Computed values

Task: estimate the HISS result for the (110) CsSnS3 surface in P-1 (10.8 Å film).
Answer: electron affinity (EA) 2.75 eV

Task: estimate the r2SCAN meta-GGA result for In-site Cd in BaMgPt2In in I-4m2 (1 in 5).
Answer: substitution energy 0.45 eV

Task: estimate the r2SCAN meta-GGA result for Ca-site La in BaSrCa2Pt in P2/m (1 in 12).
Answer: unit cell dimension a 5.772 Å, unit-cell parameter b 5.810 Å, length of lattice vector c 6.051 Å, mean distance between the dopant and its 2 nearest neighbours 2.833 Å and volumetric strain based on volume per atom 0.543 %

Q: What does r2SCAN meta-GGA give for neutral Sn on the Sb site in Au5Sn2Sb2 in C2/m (27-atom cell, from the pure elements)?
A: The formation enthalpy is -0.34 eV.

Task: estimate the HSE06 hybrid DFT result for the (010) FeBi2F8 surface in C2/m (7.3 Å film).
Answer: maximum spin magnetic moment on a single atom 3.574 μB

Task: estimate the r²SCAN+D3(BJ)+SOC result for Rb2HgGeSe4 in I-42m (remark: doubtful: it includes the strain energy of another functional's geometry).
Answer: formation energy per atom -0.85 eV atom⁻¹

Q: What does DFT-LDA give for neutral interstitial He in Mg2Pt5Sb in Pbam (32-atom cell, from the pure elements) (remark: doubtful: it includes the strain energy of another functional's geometry)?
A: The formation enthalpy is 2.81 eV.

Task: estimate the r²SCAN+SOC result for neutral Ag on the Sn site in Ag2CuSnSe4 in I-42m (32-atom cell, from the pure elements) (remark: doubtful: it includes the strain energy of another functional's geometry).
Answer: formation enthalpy 2.13 eV

Q: What does PBEsol+DMFT give for the (100) surface of FePtNi2 in I4/mmm (7.3 Å film)?
A: The maximum long-time d-shell magnetic moment in the paramagnetic phase is 2.848 μB and the maximum short-time (τ = 0) d-shell moment is 2.960 μB.

Task: estimate the HSE06 hybrid DFT result for Zr-site Hf (4-fold site) in Zr4GaC2 in Cmcm (1 in 24).
Answer: substitution energy 0.12 eV

Task: estimate the r²SCAN+D4 result for neutral Al on the P site (next to 4 In) in In6AlP2As5 in Cm (42-atom cell, from the pure elements).
Answer: formation enthalpy 2.86 eV

Q: What does GGA-PBEsol give for the (10-10) CoPt5 surface in P-62m (12.3 Å film)?
A: The DOS near EF (about ±0.2 eV) is 1.573 states/eV per atom, the spin polarization P close to the Fermi level is -23.91 % and the maximum spin magnetic moment on a single atom is 2.119 μB.

Task: estimate the GGA-PBEsol result for the (0001) surface of FeCuO3 in R-3 (13.6 Å film) (remark: not the ground state).
Answer: net magnetic moment μ 0.57 Bohr magnetons per atom

Q: What does HSE06 hybrid DFT give for the (0001) TaCo3 surface in P63/mmc (4.1 Å film) (remark: doubtful: it includes the strain energy of another functional's geometry)?
A: The surface formation energy is 1.54 J m⁻².

Task: estimate the HSE06 hybrid DFT result for neutral As on the Se site in a sheet of Te2As2Se (60-atom cell).
Answer: calculated energy gap between occupied and unoccupied states 0.000 eV

Q: What does MACE-MPA-0 (machine-learned potential) give for a neutral Au vacancy in Ta3Au in P4/mmm (32-atom cell, Ta-rich)?
A: The formation enthalpy is 2.20 eV.